First-principles data

α-cristobalite SiO2(101) surface with 4.9 single silanols/nm², etch step (*CH2)Si(CH3)3 + H2O(g) → *CH3 + Si(CH3)3(OH)(g) (H2O breaking the last Si-C back bond), 1.63 nm² cell
functional: r²SCAN+rVV10
E_HOMO of the reacted slab (E_vac = 0, any gas product removed): -7.98 eV
vacuum-aligned lowest unoccupied level of the product slab, free of gaseous products: -1.35 eV
change in supercell dipole along the outward surface normal, from the pre-reaction surface to the post-reaction surface free of gaseous products: 0.00 e Å

clean In0.5Ga0.5As(110) surface, etch step NF3(g) → F (on 1 In) + NF2 (on 1 As) (NF3 breaking its N-F bond), 1.46 nm² cell
functional: transition-state theory on RPBE//r²SCAN+rVV10
remark: not checked against measurements; the alloy is an ordered stand-in
log base 10 of the number of barrier crossings per second per open site from the gas at 25 °C and 1 Torr: -4.2
log base 10 of the number of barrier crossings per second per open site from the gas at 250 °C and 1 Torr: -1.2
log base 10 of the number of barrier crossings per second per open site from the gas at 600 °C and 1 Torr: 0.5

AlN(10-10) surface with each top-layer Al capped by one NH2 and each top-layer N by one H, band of the rock of NH2 bonded to Al (mixed with the Al-N stretch of NH2 bonded to Al; 4 modes per cell) at the reacting site after the step N-H* + N-Hf(NH2)3* → (N)2Hf(NH2)2* + NH3 (earlier: HfCl4 binds at N-H and loses Cl as HCl, then NH3 replaces the grafted group's Cl with NH2, releasing HCl (three times)), 0.9 nm² cell
functional: r²SCAN+rVV10
remark: the product may have lower forms
intensity-weighted harmonic frequency ΣI_iω_i/ΣI_i: 718 1/cm

Si dangling bond with two N and one O back bonds near the Si(001)/Si2N2O interface, 3.4 Å into the amorphous Si2N2O from interface 2, total charge 0, reaction: Si• + HF → Si-F + H
functional: HSE06
remark: one path at one site in one model; the released atom ends up bonded, not free; an end point may not be fully relaxed; the path dips below its start; the reactants have a lower arrangement; not checked against measurements
EIS relative to neutral DB + HF(g): 0.36 eV

clean β-Si3N4(0001) slab, S atom (in F2S; bonded to 2 F, and to 2 N of the surface) of reacted SF6 (split into F2S (on N) and 4 × F (on Si)), coverage 0.67 per nm²
functional: HSE06 ΔSCF on r²SCAN+rVV10 geometries
remark: its lab check passed, but had no case like this; the surface is metastable, as it has a lower form; other products may be lower
S 2p3/2 BE (vs. E_vac of the adsorbate-free surface, one-point calibration to experiment): 175.18 eV

Ru(0001) covered by a quarter monolayer of hcp-hollow O in a (2×2) structure, band of the C-H stretch of CH3 bonded to C (the lower in wavenumber of 2 such; one mode per cell) at the reacting site after the step ZnEt2 → ZnEt* + Et*, 1.0 nm² cell
functional: r²SCAN+rVV10
remark: such values missed their lab check in r2SCAN+rVV10; the product may have lower forms
harmonic wavenumber: 2638 1/cm
anharmonic wavenumber ν̃_anh (Morse approximation): 2506 1/cm
harmonic frequency of the deuterated isotopologue (D replacing H): 1927 1/cm

gas-phase oxidative addition MoHCp(CO)2 + H2O → MoH2Cp(OH)(CO)2
functional: ωB97X-D3(BJ)
Hirshfeld charge at the Mo center of the product: 0.41 e

rutile SnO2 in P42/mnm, complex formed by N incorporated on the O sublattice and In incorporated on the Sn sublattice, charge +3, spin 1/2, about C1 symmetry, nucleus: Sn with 6 O at 2.02 to 2.35 Å, 3.38 Å from the atom with the most spin
functional: r²SCAN on HSE06 geometries
∫(ρ↑ − ρ↓) dV over the atom's Voronoi cell: 0.002 electrons

bare tetragonal SrTiO3(001), SrO-ended, ordered monolayer of the amine C10H6F17N (R-NH2 → RNH2*, R = 1H,1H,2H,2H-perfluorodecyl), 1.65 molecules per nm², 1 per cell
functional: BEEF-vdW on rev-vdW-DF2 geometries
remark: not checked against measurements
ΔE_rxn per molecule (vs uncoated surface + gas, negative if favourable): -1.38 eV

gaseous CoF(iPr-amd), name: (N,N'-diisopropylacetamidinato)fluorocobalt
functional: binary-encounter-Bethe (BEB) theory on Hartree-Fock orbitals with an ωB97M-V threshold
remark: not checked against measurements; its ionization threshold is unsure
⟨σ_ion v⟩ for Maxwellian electrons at kT_e = 2 eV: 4.5e-16 m³/s
⟨σ_ion v⟩ for Maxwellian electrons at kT_e = 3 eV: 3.7e-15 m³/s
⟨σ_ion v⟩ for Maxwellian electrons at kT_e = 5 eV: 2.6e-14 m³/s
⟨σ_ion v⟩ for Maxwellian electrons at kT_e = 10 eV: 1.5e-13 m³/s

free-standing (-111) slab of monoclinic (P21/c) Hf0.5Zr0.5O2 with 6 cation layers, Hf and Zr in alternate planes, with 2 H2O taken up on each face, doped with 1 Ge for Hf per 44 Å² cell, dopants in the outermost cation layer at the face with the higher vacuum level before doping
functional: r²SCAN+rVV10
remark: not checked against measurements; includes a lasting rearrangement of the host; sensitive to the arrangement of H
mean change on doping in the bond vectors of cation layer 1, counted from the face with the higher vacuum level before doping: 0.44 Å
mean change on doping in the bond vectors of cation layer 2, counted from the face with the higher vacuum level before doping: 0.10 Å
mean change on doping in the bond vectors of cation layer 3, counted from the face with the higher vacuum level before doping: 0.05 Å
mean change on doping in the bond vectors of cation layer 4, counted from the face with the higher vacuum level before doping: 0.03 Å
mean change on doping in the bond vectors of cation layer 5, counted from the face with the higher vacuum level before doping: 0.01 Å
mean change on doping in the bond vectors of cation layer 6, counted from the face with the higher vacuum level before doping: 0.01 Å

monoclinic HfO2 in P21/c, complex formed by La incorporated on the Hf sublattice and C incorporated on the O sublattice, on the O site with 3 Hf neighbours at a mean 2.08 Å, net spin 1 μB at charge +2 and 2 μB at charge +1, in a metastable form at charge +1
functional: HSE06
remark: it has rearranged away from the named sites; one charge is never the lowest (negative U); such energies were too low in their lab check
vertical PL energy, conduction band electron captured by the defect at q = +2: 0.66 eV
vertical photoionization energy for electron emission from charge state +1: 2.77 eV

Cu in Fm-3m, random substitution of copper by sulfur, 12.0 per 100 lattice sites
functional: PBEsol
minimum S–S nearest-neighbor distance: 2.93 Å
smallest separation between any sulfur atom and its nearest copper neighbour: 2.21 Å
minimum Cu–Cu nearest-neighbor distance: 2.38 Å

Ga3AlP4 in P-43m, Hf on Al's site, an ordered alloy
functional: DD-RSH-CAM
remark: spin-orbit coupling matters here, and is left out; less sure for a partly filled d or f shell; this method missed its lab check
ε(1+/0) − Ev: 1.77 eV
Ec − ε(1+/0): 0.61 eV

diamond (C), substitutional Nb dopant, charge 0, spin 1/2, about D2d symmetry, nucleus: C with 4 C at 1.54 to 1.56 Å, 2.96 Å from the atom with the most spin, mean of 4 alike
functional: r²SCAN on HSE06 geometries
remark: in a test radical the isotropic part was over 25% off the all-electron value
A_iso(¹³C): -2.28 MHz
dipolar ¹³C hyperfine coupling constant T (A∥ = a_iso + 2T): 0.53 MHz

low-density a-InGaZnO4 model with ρ = 4.75 g·cm⁻³, O atom (bonded to 1 In and 2 Ga; 3.92 Å from the defect) at an O vacancy with one H 3.0 Å away (charge -1; as H on metal; the missing O was bonded to 2 In and 1 Zn; the metals nearest to the vacant site are In at 1.4 Å, In at 2.4 Å, Zn at 2.6 Å, Ga at 3.1 Å and In at 3.7 Å)
functional: r2SCAN
remark: such values missed their lab check; a learned potential made the glass; metals trap two of the electrons, and in HSE06 such forms are almost never as stable as charge +1
¹⁷O NMR quadrupolar coupling parameter C_Q: 5.47 MHz
EFG asymmetry parameter η: 0.56